Q: What does HSE06 give for InAlSe3 [P61]?
A: The smallest HSE06 direct gap between the first and second conduction bands near the band edge (up to 5 eV) is 0.11 eV.

Q: What does HSE06 give for tetragonal ordered In$_{0.5}$Ga$_{0.5}$N [#122]?
A: The smallest HSE06 direct gap between the first and second conduction bands near the band edge (up to 5 eV) is 2.44 eV.

Q: What does HSE06 give for GeSi7 [R3m]?
A: The smallest HSE06 direct gap between the first and second conduction bands near the band edge (up to 5 eV) is 0.13 eV.

Task: estimate the HSE06 result for tetragonal CdZnGe$_2$P$_4$ [#82].
Answer: smallest HSE06 direct gap between the first and second conduction bands near the band edge (up to 5 eV) 0.22 eV

Q: What does HSE06 give for Ruddlesden-Popper barium orthostannate?
A: The smallest HSE06 direct gap between the first and second conduction bands near the band edge (up to 5 eV) is 1.28 eV.

Q: What does HSE06 give for rhombohedral Sr$_3$Ga$_2$O$_6$ [#146] (carriers: electrons)?
A: The smallest HSE06 direct gap between the first and second conduction bands near the band edge (up to 5 eV) is 1.89 eV.

Task: estimate the HSE06 result for trigonal ordered Mg$_{0.2}$Zn$_{0.8}$Se [#156].
Answer: smallest HSE06 direct gap between the first and second conduction bands near the band edge (up to 5 eV) 0.26 eV

Q: What does HSE06 give for orthorhombic InAl$_2$N$_3$ [#36]?
A: The smallest HSE06 direct gap between the first and second conduction bands near the band edge (up to 5 eV) is 2.37 eV.

Q: What does HSE06 give for Mg2Ge2AsP3 [C2]?
A: The smallest HSE06 direct gap between the first and second conduction bands near the band edge (up to 5 eV) is 0.15 eV.

Q: What does HSE06 give for chalcopyrite MgSnP$_2$?
A: The smallest HSE06 direct gap between the first and second conduction bands near the band edge (up to 5 eV) is 0.14 eV.

Task: estimate the HSE06 result for monoclinic MgGa$_2$GeO$_6$ [#14] (carriers: electrons).
Answer: smallest HSE06 direct gap between the first and second conduction bands near the band edge (up to 5 eV) 2.25 eV

Q: What does HSE06 give for monoclinic Ba$_3$Sn$_2$S$_7$ [#14]?
A: The smallest HSE06 direct gap between the first and second conduction bands near the band edge (up to 5 eV) is 0.00 eV.

Task: estimate the HSE06 result for monoclinic BaCaGeS4 [#11].
Answer: smallest HSE06 direct gap between the first and second conduction bands near the band edge (up to 5 eV) 0.10 eV

Task: estimate the HSE06 result for orthorhombic barium digermanide.
Answer: smallest HSE06 direct gap between the first and second conduction bands near the band edge (up to 5 eV) 0.00 eV

Q: What does HSE06 give for α-quartz-type gallium arsenate [#152]?
A: The smallest HSE06 direct gap between the first and second conduction bands near the band edge (up to 5 eV) is 1.36 eV.

Task: estimate the HSE06 result for monoclinic SrGeS$_3$ [#14].
Answer: smallest HSE06 direct gap between the first and second conduction bands near the band edge (up to 5 eV) 0.06 eV

Q: What does HSE06 give for rhombohedral AlGeTe$_3$ [#148] (carriers: electrons)?
A: The smallest HSE06 direct gap between the first and second conduction bands near the band edge (up to 5 eV) is 0.12 eV.

Task: estimate the HSE06 result for monoclinic BeSnAsP [#9].
Answer: smallest HSE06 direct gap between the first and second conduction bands near the band edge (up to 5 eV) 0.05 eV

Task: estimate the HSE06 result for orthorhombic Mg$_3$Se$_2$S [#36].
Answer: smallest HSE06 direct gap between the first and second conduction bands near the band edge (up to 5 eV) 1.21 eV

Q: What does HSE06 give for orthorhombic zinc silicate (Zn$_2$SiO$_4$) [#61]?
A: The smallest HSE06 direct gap between the first and second conduction bands near the band edge (up to 5 eV) is 1.57 eV.